First-principles data

## amorphous germanium-arsenic-tellurium-selenium (10 at.% Ge, 10 at.% As, 58 at.% Te and 22 at.% Se)
r²SCAN with HSE06's shift results
remark: a learned potential made the glass; this method failed a lab check: Tauc gap, between like materials
calculated Tauc-plot optical bandgap: 0.886 eV

## amorphous Hf59Al41 oxide
r²SCAN with HSE06's shift results
remark: a learned potential made the glass
calculated Tauc-plot optical bandgap: 5.63 eV
refractive index n at λ = 633 nm: 1.979

## amorphous germanium-arsenic-selenium (39 at.% Ge, 22 at.% As and 39 at.% Se)
r²SCAN with HSE06's shift results
remark: a learned potential made the glass; this method failed a lab check: Tauc gap, between like materials
calculated Tauc-plot optical bandgap: 0.880 eV

## a-Hf12.4Lu12Zr11O64.7
r²SCAN with HSE06's shift results
remark: a learned potential made the glass
calculated Tauc-plot optical bandgap: 5.22 eV
refractive index n at λ = 633 nm: 2.092

## amorphous Sn63Al37 oxide
r²SCAN with HSE06's shift results
remark: a learned potential made the glass
calculated Tauc-plot optical bandgap: 2.86 eV
refractive index n at λ = 633 nm: 1.940

## a-Hf25.9Al14.6O31.6N28
r²SCAN with HSE06's shift results
remark: a learned potential made the glass
calculated Tauc-plot optical bandgap: 3.50 eV
refractive index n at λ = 633 nm: 2.284

## a-Si24Ba14.1O62
r²SCAN with HSE06's shift results
remark: a learned potential made the glass
calculated Tauc-plot optical bandgap: 6.13 eV
refractive index n at λ = 633 nm: 1.631

## amorphous Si75Al25 oxynitride with 75% N
r²SCAN with HSE06's shift results
remark: a learned potential made the glass
calculated Tauc-plot optical bandgap: 4.79 eV
refractive index n at λ = 633 nm: 1.928